DFT results

Calculations on the (001) surface of LaB12 (lanthanum dodecaboride) (#225) (3.8 Å thick) with PBE+rVV10L yield a DOS near EF (about ±0.2 eV) of 0.200 states/eV per atom.
With BLYP, we obtain for the (001) surface of MgCuAl2 (Cmcm) (7.0 Å film) a DOS near EF (about ±0.2 eV) of 0.407 states/eV per atom.
Calculations on a (001)-oriented CrB-type nickel monoboride surface (8.9 Å thick) with r2SCAN+rVV10 yield a DOS near EF (about ±0.2 eV) of 0.288 states/eV per atom.
With GGA-PBEsol, we obtain for the (001) surface of FeB-type YNi (Pnma) (10.8 Å film) a DOS near EF (about ±0.2 eV) of 0.634 states/eV per atom.
Calculations on Ni2SeS (#187) with GGA-PBE yield a DOS near EF (about ±0.2 eV) of 0.663 states/eV per atom and a mean Fermi speed of 3.593 10⁵ m/s.
Calculations on a (100)-oriented Si5C2Ge3 surface (#119) (5.4 Å thick) with GGA-PBE yield a DOS near EF (about ±0.2 eV) of 0.403 states/eV per atom.
Calculations on a (100)-oriented film of TaWO4 (~10 Å thick ({110} of the parent tetragonal lattice)) with GGA-PBE yield a DOS near EF (about ±0.2 eV) of 0.448 states/eV per atom.
Calculations on a (100)-oriented D023 zirconium trialuminide surface (4.0 Å thick) with r²SCAN yield a DOS near EF (about ±0.2 eV) of 0.523 states/eV per atom.
Calculations on a (100)-oriented WAl2 surface (#65) (5.5 Å thick) with DFT-LDA yield a DOS near EF (about ±0.2 eV) of 0.800 states/eV per atom.
Calculations on the (10-10) surface of NiCuSb2 (P-3m1) (14.0 Å film) with r²SCAN yield a DOS near EF (about ±0.2 eV) of 0.411 states/eV per atom.
With PW91, we obtain for a (10-10) film of TiMoN2 (about 7 Å thick, with C for the outermost N) a DOS near EF (about ±0.2 eV) of 0.501 states/eV per atom.
Calculations on the (010) surface of TaWMo2Si8 (Cmm2) (11.8 Å film) with r2SCAN+rVV10 yield a DOS near EF (about ±0.2 eV) of 0.336 states/eV per atom.